DFT results

NaMo₂O₅ (space group P1̄, triclinic)
functional: r2SCAN
shear modulus: 66 GPa
Young's modulus: 167 GPa

Li₂Fe₃Ni₁₈B₆ (space group R3̄m, rhombohedral)
functional: r2SCAN
shear modulus: 94 GPa
Young's modulus: 246 GPa

Rb₂GdThO₃N (space group Pm, monoclinic)
functional: r2SCAN+rVV10
shear modulus: 45 GPa
Young's modulus: 114 GPa

Cr₂GeO₆ (space group Cmmm, orthorhombic)
functional: r2SCAN
shear modulus: 132 GPa
Young's modulus: 337 GPa

Ge₉O₁₇ (space group P2₁, monoclinic)
functional: r2SCAN
shear modulus: 121 GPa
Young's modulus: 300 GPa

LiB2C2 (space group R-3m)
functional: r2SCAN+D4
shear modulus: 50 GPa
Young's modulus: 130 GPa

Nd₇O₈Te₂ (space group I4mm, tetragonal)
functional: r2SCAN+D4
shear modulus: 24 GPa
Young's modulus: 62 GPa

Ca₂NiV₂O₉ (space group P1̄, triclinic)
functional: r2SCAN+U
shear modulus: 36 GPa
Young's modulus: 94 GPa

MgBeH4 (space group Pnma)
functional: r2SCAN
shear modulus: 28 GPa
Young's modulus: 67 GPa

HfV₂N₃ (space group Immm, orthorhombic)
functional: r2SCAN
shear modulus: 167 GPa
Young's modulus: 411 GPa

MgInAsTe (space group R3m, rhombohedral)
functional: r2SCAN+rVV10
shear modulus: 19 GPa
Young's modulus: 49 GPa

RbAgPtS₃ (space group P2₁/m, monoclinic)
functional: r2SCAN
shear modulus: 15 GPa
Young's modulus: 40 GPa

Ir₂ZnAl (space group Fm3̄m, cubic)
functional: r2SCAN
shear modulus: 124 GPa
Young's modulus: 319 GPa

K₂Sc₆S₉ (space group P3̄1m, trigonal)
functional: r2SCAN
shear modulus: 33 GPa
Young's modulus: 82 GPa

(COTe)(CO₂)₇ (space group R3, rhombohedral)
functional: r2SCAN
shear modulus: 2 GPa
Young's modulus: 5 GPa

Nb₃Al₂C (space group P4₁32, cubic)
functional: r2SCAN
shear modulus: 123 GPa
Young's modulus: 307 GPa